Calculated properties

surface decomposition of SiFCH3* to SiCH3* + F* on the Si termination of NiSi2(111) by optB88-vdW//rev-vdW-DF2 (remark: not checked against measurements) -> reaction energy for separately adsorbed reactants and products -0.22 eV
a-SiO2 with an OH site density of 4.1 sites/nm², reaction O-H* + MoO2Cl2 → O-MoO2Cl* + HCl at a full inhibitor layer of (3-aminopropyl)triethoxysilane (bound by APTES + H* → SiC7H18NO2* + C2H6O; 1.4 per nm²), simulation cell cross-section 1.45 nm² by HSE06-D3(BJ)//r²SCAN+rVV10 (remark: not checked against measurements; one patch of a glass that a learned potential made; the slab has a lower form) -> reaction energy with the products still adsorbed, referenced to the separated reactants -0.06 eV
silicon-rich amorphous SiN:H network in which H makes up 13% of the atoms (Si52N56H16 cell), reaction Si-Si + HF → Si-F + H-Si of one molecule with one Si-Si bond, at one 2.44 Å bond picked for a low product, with the attacked Si bonded to 3 N and 1 Si, and the leaving Si to 3 N and 1 Si at angles of 90°, 114° and 119° to the bond by r²SCAN+rVV10 (remark: this method missed its lab check on reaction energies; the glass is a bond-switching model) -> product-state energy with the free molecule plus empty glass as the zero of energy (negative = more stable) -1.79 eV
H-transfer step from adsorbed CH3C(CH3)OH to the Cu(111) surface, CH3C(CH3)OH* → CH3C(CH2)OH* + H* by r²SCAN+rVV10//rev-vdW-DF2 (remark: not checked against measurements) -> reaction energy for separately adsorbed reactants and products -0.29 eV
otherwise H-covered Si(001)-2×1 with rebonded SB steps, reaction SnCl4(g) → SnCl3* + Cl* (dissociative adsorption) at the two atoms of the upper terrace's last dimer (bare Si and bare Si), 4.73 nm² cell by RPBE//r²SCAN+rVV10 (remark: not checked against measurements; a bare dimer is flat rather than buckled in some state) -> product energy referenced to the separated reactants -2.26 eV
a-Ta2O5 with an OH site density of 4.7 sites/nm², reaction [C6H6N]* + Ru(tmm)(CO)3 → [C6H6N]Ru(tmm)(CO)2* + CO (Ru(tmm)(CO)3 = tricarbonyl(trimethylenemethane)ruthenium) at a full inhibitor layer of aniline (bound by aniline + OH* → C6H6N* + H2O; 3.9 per nm²), less one molecule per cell,, simulation cell cross-section 1.27 nm² by ωB97M-V//r²SCAN+rVV10 (remark: not checked against measurements; one patch of a glass that a learned potential made; the slab has a lower form) -> reaction energy with the products still adsorbed, referenced to the separated reactants 1.02 eV, ΔE_rxn (separated reactants → separated products) 1.16 eV
clean Si(001)-2×1, strained by +3.0% in its plane, with its top layer of P, reaction 2 P (top layer) → P2(g) + a dimer vacancy (desorption of a group V dimer) at the two atoms of one dimer (bare P and bare P), periodic surface cell, 2.51 nm² by rev-vdW-DF2//r²SCAN+rVV10 (remark: not checked against measurements; for the first to leave a perfect terrace) -> overall reaction energy, products separated 5.18 eV
the reaction HCl* + O* → OH* + Cl* on Al/Sc-terminated Al3Sc(111) by r²SCAN+rVV10//rev-vdW-DF2 (remark: not checked against measurements) -> reaction energy for separately adsorbed reactants and products -0.75 eV
surface reaction H2O(ads) + I(ads) → HI(ads) + OH(ads) on Ru(0001) by rev-vdW-DF2 (remark: not checked against measurements) -> reaction energy for separately adsorbed reactants and products 1.89 eV
Nb(CH2)* → Nb* + CH2* step on silicon-terminated NbSi2(10-12) by rev-vdW-DF2 (remark: this method puts whole depositions too far uphill; the surface itself rearranges) -> reaction energy for separately adsorbed reactants and products -0.01 eV
reaction Al(EtCp)I* → Al(EtCp)* + I* on Al/Ir-terminated IrAl(110) by rev-vdW-DF2 (remark: this method puts whole depositions too far uphill) -> reaction energy for separately adsorbed reactants and products -0.14 eV
F-transfer step from adsorbed BHF to the Mo(111) surface, BHF* → BH* + F* by RPBE//rev-vdW-DF2 (remark: not checked against measurements) -> reaction energy for separately adsorbed reactants and products -0.51 eV
reaction CH4* → CH3* + H* on Al-terminated θ-CuAl2(001) precovered with 8.2 CH3 per nm², cell cross-section 1.46 nm^2 by RPBE//rev-vdW-DF2 (remark: not checked against measurements; the surface itself rearranges; the layer rearranges into a higher form than its reference, and a lower one may exist) -> reaction energy for separately adsorbed reactants and products 1.92 eV
CHNH2* dissociation to CHNH* + H* on the NiSi(111) surface exposing both Ni and Si by optB88-vdW//rev-vdW-DF2 (remark: not checked against measurements) -> reaction energy for separately adsorbed reactants and products -0.38 eV
*CCCCC → *CCC + *C2 on the Si-terminated (112) facet of tetragonal-phase WSi2 by optB88-vdW//rev-vdW-DF2 (remark: not checked against measurements; the surface itself rearranges) -> reaction energy for separately adsorbed reactants and products 0.81 eV
hydroxylated (0001) surface of α-Al2O3 with a bridging OH density of 15.3 nm⁻², reaction O-H* + O-AlMe2* → (O)2AlMe* + CH4 (later ligand exchange; following O-H* + AlMe3 → O-AlMe2* + CH4; the grafted Al is bonded to one O and one OH of the surface), periodic surface cell, 1.37 nm² by RPBE//r²SCAN+rVV10 (remark: not checked against measurements) -> overall reaction energy, products separated -1.55 eV, pre-desorption reaction energy (to adsorbed products) -1.49 eV, E_des of the gaseous product -0.06 eV
amorphous MoO3 with 4.1 OH per nm² (a model of molybdenum's native oxide), reaction O-H* + HfCp(NMe2)3 → O-Hf(C5H5)(NMe2)2* + HNMe2 (HfCp(NMe2)3 = (cyclopentadienyl)tris(dimethylamido)hafnium), 1.46 nm² cell by rev-vdW-DF2//r²SCAN+rVV10 (remark: not checked against measurements; one patch of a glass that a learned potential made) -> reaction energy with the products still adsorbed, referenced to the separated reactants -2.27 eV, ΔE_rxn (separated reactants → separated products) -1.62 eV, product desorption energy 0.65 eV
loss of one Cl atom from adsorbed SiClF to the surface, forming SiF* and Cl*, on Si-terminated MoSi2(112) in the tetragonal phase by RPBE//rev-vdW-DF2 (remark: not checked against measurements; the surface itself rearranges) -> reaction energy for separately adsorbed reactants and products -0.26 eV
hydrogenated amorphous silicon carbonitride (SiCN:H) with 21% H (modelled as Si46N32C26H28), reaction Si-C + NH3 → Si-NH2 + H-C of one molecule with one Si-C bond, at one 1.96 Å bond picked for a low transition state, with the attacked Si bonded to 1 H and 3 C, and the leaving C to 4 Si at angles of 87°, 99° and 117° to the bond by PBE0-D3(BJ) on r²SCAN+rVV10 geometries (remark: the same calculation in r2SCAN+rVV10 missed its lab check on reaction energies; the glass is a bond-switching model; this glass's gap and easiest reactions may be those of defects) -> product-state energy with the free molecule plus empty glass as the zero of energy (negative = more stable) -0.75 eV
Si3H8(ads) → SiH3SiHSiH3(ads) + H(ads) on Si-terminated PtSi(011) (axes b < a < c) by optB88-vdW//rev-vdW-DF2 (remark: not checked against measurements) -> reaction energy for separately adsorbed reactants and products -1.42 eV
otherwise H-covered Si(001)-2×1, reaction H* + Br* → HBr(g) (recombinative desorption) at neighbouring atoms of two dimers in one row (Si-H and Ge-Br), 2.36 nm² cell by r²SCAN+rVV10 (remark: not checked against measurements) -> overall reaction energy, products separated 2.87 eV
a-HfO2 with an OH site density of 6.7 sites/nm², reaction BuPO3H2 → O2P(OH)Bu* + H* (by O-H scission; BuPO3H2 = butylphosphonic acid), simulation cell cross-section 1.19 nm² by r²SCAN+rVV10 (remark: not checked against measurements; one patch of a glass that a learned potential made) -> reaction energy with the products still adsorbed, referenced to the separated reactants -2.30 eV
amorphous Si3N4 with 4.3 NH2 and 4.3 NH per nm², carrying the product of RuO4 → RuO4* (with new covalent bonds), reaction RuO2(μ-O)2* + H2 → RuHO(OH)(μ-O)2*, simulation cell cross-section 1.16 nm² by rev-vdW-DF2//r²SCAN+rVV10 (remark: not checked against measurements; its edge-sharing tetrahedra may be unusually reactive; one patch of a glass that a learned potential made; the precursor's own reaction is doubtful; the slab has a lower form) -> energy of the adsorbed products relative to the separated reactants, with surface annealing -0.26 eV
reaction Al(CH3)2(Cp)* → Al(CH3)2* + (Cp)* on Al/Rh-terminated RhAl(110) by RPBE//rev-vdW-DF2 (remark: this method puts whole depositions too far uphill) -> reaction energy for separately adsorbed reactants and products -0.16 eV
reaction SiH3CH3* → CH3* + SiH3* on Si-terminated IrSi(011) (axes b < a < c) by RPBE//rev-vdW-DF2 (remark: not checked against measurements) -> reaction energy for separately adsorbed reactants and products -1.30 eV
the reaction chd* → cyclo[CH2CHCHCHCHCH]* + H* on Si-terminated C54-TiSi2(111), chd: 1,3-cyclohexadiene by r²SCAN+rVV10//rev-vdW-DF2 (remark: not checked against measurements) -> reaction energy for separately adsorbed reactants and products 0.22 eV
the reaction CH3N(C)CH* → CH3NCH* + C* on Rh(111) by rev-vdW-DF2 (remark: not checked against measurements) -> reaction energy for separately adsorbed reactants and products -0.52 eV
the reaction H2* + F* → HF* + H* on Ir(211) by optB88-vdW//rev-vdW-DF2 (remark: not checked against measurements) -> reaction energy for separately adsorbed reactants and products -0.51 eV
W native oxide, modeled as a-WO3 with 4.1 OH/nm², reaction Hf(OiPr)4 → Hf(OiPr)3* + OiPr* (Hf(OiPr)4 = tetraisopropoxohafnium), simulation cell cross-section 1.46 nm² by r²SCAN+rVV10 (remark: not checked against measurements; one patch of a glass that a learned potential made) -> reaction energy with the products still adsorbed, referenced to the separated reactants -1.63 eV
the reaction Al(C2H5)(EtCp)* → Al(EtCp)* + C2H5* on Al/Co-terminated CoAl(110) by r²SCAN+rVV10//rev-vdW-DF2 (remark: this method puts whole depositions too far uphill; the program warned about an electronic state; the slab's lower magnetic state isn't used) -> reaction energy for separately adsorbed reactants and products 0.31 eV
the reaction Ti(CH3CH(CH3)O)3(NH3)* → Ti(CH3CH(CH3)O)3* + NH3* on N/Ti-terminated TiN(100) by RPBE//rev-vdW-DF2 (remark: this method puts whole depositions too far uphill) -> reaction energy for separately adsorbed reactants and products -0.58 eV
surface decomposition of HCO* to CH* + O* on the Si termination of CoSi2(111) by r²SCAN+rVV10//rev-vdW-DF2 (remark: not checked against measurements) -> reaction energy for separately adsorbed reactants and products 0.28 eV